compound & system & method & remark & energy change on moving the solute from a substitutional site in bulk TiSi2 to the segregation site [eV] \\
\hline
Co on the Si site at the (113) twin boundary in C54 TiSi2 & substituting for Si 2.1 Å from the boundary plane, one solute atom per 0.72 nm², with a the shortest axis and c the longest & r2SCAN & not checked against measurements & -0.59 \\
Mo_Ti at the coincidence-site interface between C54 TiSi2(001) and 3C-SiC(111) terminated by Si & substituting for Ti 1.0 Å from the interface plane, one solute atom per 0.59 nm², matched at 3:7 surface cells, rotated by 10.7°, SiC strained by 1.6% and 1%, with a the shortest axis and c the longest & r2SCAN & not checked against measurements; an idealized interface, with no sites tried inside the SiC & 0.64 \\